BeTlAlSe4 [I-4] | PET-OMAD-S (machine-learned potential) (remark: without LO-TO splitting) | top zone-centre optical mode 481 cm-1
MoFe5 [C2/m] | r²SCAN (remark: doubtful; without LO-TO splitting) | top zone-centre optical mode 307 cm-1
Pt4Mo [#87], +0.5% biaxial strain in the (001) plane | MEAM (force field) (remark: without LO-TO splitting) | top zone-centre optical mode 184 cm-1
AlIn2NAs2 [#119] | HSE (remark: without LO-TO splitting) | top zone-centre optical mode 443 cm-1
Ca4NSbTe [#63] | PET-OMAD-S (machine-learned potential) (remark: without LO-TO splitting) | top zone-centre optical mode 458 cm-1
ZnYSbO [#129] | MACE-MPA-0 (machine-learned potential) (remark: without LO-TO splitting) | top zone-centre optical mode 419 cm-1
PbCo2Fe [#225], on the lattice of FeCo2Ge | HSE (remark: without LO-TO splitting) | top zone-centre optical mode 294 cm-1
Ga5NAs4 [#82] | HISS (remark: without LO-TO splitting) | top zone-centre optical mode 557 cm-1
Ti2ZrS2Se4 [#12] | rVV10 (remark: without LO-TO splitting) | top zone-centre optical mode 326 cm-1
Ga5P3Se3 [Pmm2] | PET-OMAD-S (machine-learned potential) (remark: without LO-TO splitting) | top zone-centre optical mode 376 cm-1
Cu2B2S3Se [#5], +2% biaxial strain in the (001) plane, other dimensions held | GGA-PBEsol (remark: without LO-TO splitting) | top zone-centre optical mode 614 cm-1
Tl2AsBi [#122] | PET-OMAD-S (machine-learned potential) (remark: without LO-TO splitting) | top zone-centre optical mode 178 cm-1
SrAg2GaZn [Imm2] | PET-OMAD-S (machine-learned potential) (remark: doubtful: it relaxed to a cell whose proportions differ from the given one's by over 8%; without LO-TO splitting) | top zone-centre optical mode 192 cm-1
rock-salt vanadium carbide, +2.25% shear strain between [110] and [001] | PET-OMat-S (machine-learned potential) (remark: without LO-TO splitting) | top zone-centre optical mode 567 cm-1
Zn2Pb2CdSe5 [#160] | GGA-PBEsol (remark: without LO-TO splitting) | top zone-centre optical mode 205 cm-1
Al5In2P7 [#119] | GGA-PBEsol (remark: without LO-TO splitting) | top zone-centre optical mode 456 cm-1
TaZr3C [#221] | LDA+SOC (remark: without LO-TO splitting) | top zone-centre optical mode 547 cm-1
LaAuSb2 [P4/nmm], on the lattice of LaCoSb2 | GGA-PBEsol (remark: without LO-TO splitting) | top zone-centre optical mode 179 cm-1
PbSi3C3Sn [#6] | r²SCAN (remark: without LO-TO splitting) | top zone-centre optical mode 870 cm-1
Ag4NiRh [#47], on the lattice of RhPdAg4 | GGA-PBEsol (remark: without LO-TO splitting) | top zone-centre optical mode 187 cm-1
TaNa3Se4 [#121] | r²SCAN (remark: without LO-TO splitting) | top zone-centre optical mode 276 cm-1
TaIrNi [Imm2] | SevenNet-0 (machine-learned potential) (remark: doubtful: it relaxed to a cell whose proportions differ from the given one's by over 8%; without LO-TO splitting) | top zone-centre optical mode 202 cm-1
FeLiO3 [#148] | HSE (remark: without LO-TO splitting) | top zone-centre optical mode 666 cm-1
ZnAu2Pd [#119], on the lattice of NiAu2Zn | MACE-MPA-0 (machine-learned potential) (remark: without LO-TO splitting) | top zone-centre optical mode 184 cm-1
ordered CdSe0.5Te0.5 [#156] | SG4 (remark: without LO-TO splitting) | top zone-centre optical mode 188 cm-1
ReK2RbO4 [#82], -0.8% biaxial strain in the (001) plane | SevenNet-0 (machine-learned potential) (remark: without LO-TO splitting) | top zone-centre optical mode 760 cm-1
lutetium titanate (Lu2Ti2O7) [#12], -3% uniaxial strain along [001] | PET-OMat-S (machine-learned potential) (remark: without LO-TO splitting) | top zone-centre optical mode 847 cm-1
dimanganese phosphide (Mn2P) [#140], +3.6% shear strain between [001] and [110] | GGA-PBEsol (remark: without LO-TO splitting) | top zone-centre optical mode 517 cm-1
WTe3Se8 [#166], at 1 GPa | rVV10 (remark: without LO-TO splitting) | top zone-centre optical mode 198 cm-1
AuCuIn4 [P4/mmm], +1% biaxial strain in the (110) plane | HSE (remark: without LO-TO splitting) | top zone-centre optical mode 159 cm-1
Ta2Se3 [#11], -1.2% biaxial strain in the (100) plane | MACE-MPA-0 (machine-learned potential) (remark: without LO-TO splitting) | top zone-centre optical mode 241 cm-1
GaAgPd4P [#123] | PET-OMat-S (machine-learned potential) (remark: without LO-TO splitting) | top zone-centre optical mode 321 cm-1